DFT results

LAK on r2SCAN geometries gives an O atom (bonded to 1 In and 2 Ga; 3.60 Å from the defect) at interstitial H (charge -1; as a hydroxyl; nearest metals In at 2.4 Å, Ga at 2.6 Å, In at 2.8 Å, Ga at 3.1 Å and Ga at 3.3 Å) in amorphous In-Ga oxide (In:Ga = 1:1) (remark: such values missed their lab check; a learned potential made the glass; metals trap two of the electrons, and in HSE06 such forms are almost never as stable as charge +1) a C_Q (e²qQ/h) of ¹⁷O of -5.88 MHz.